DFT results

When Ca2TiCrO6 (#123) is calculated with LDA, the magnetization M is 0.19 μB/atom.
When tetragonal Cu2HgI4 is calculated with r²SCAN+D3(BJ), the electron effective mass m* is 0.25 m_e.
When Mg2Cd3Co3O8 (#6) is calculated with PBEsol (remark: not the ground state), the N(E) within ~0.4 eV of E_F is 0.482 states/eV per atom, the spin polarization near the Fermi level is -88.46 % and the max. atomic spin moment m_s is 2.396 μ_B.
We ran MACE-MPA-0 (machine-learned potential) on ZnSnO3 (#155) and found that its Hill-averaged shear modulus G_H is 49.76 GPa, its isotropic Young's modulus in the Voigt–Reuss–Hill (VRH) scheme is 135.0 GPa, its C11 is 246.4 GPa, its C12 is 141.6 GPa, its C13 is 101.0 GPa and its C33 is 238.2 GPa.